Calculated properties

transition-state theory on rev-vdW-DF2//r2SCAN+rVV10 (no better than guessing on published processes) gives the initial uptake of HfCl4 after the inhibitor bis(dimethylamino)dimethylsilane (100 Pa; a layer with a one-molecule gap in each cell wherever it stays, which leaves Co(0001) with none) on bare Co(0001) versus amorphous SiO2 with 4.1 OH per nm² (precursor at 10 Pa) (remark: this method missed its lab check on sticking probabilities; first steps on ideal surfaces, not a film's selectivity; one patch of a glass that a learned potential made; the slab has a lower form; this approach missed its lab check on selectivity; uptake on Co(0001) may be too high; uptake on SiO2 may be too high) a log10 of the ratio of the uptake rate on Co(0001) to that on SiO2 at 150 °C of 2.3 and a log10 of the ratio of the uptake rate on Co(0001) to that on SiO2 at 250 °C of 2.8.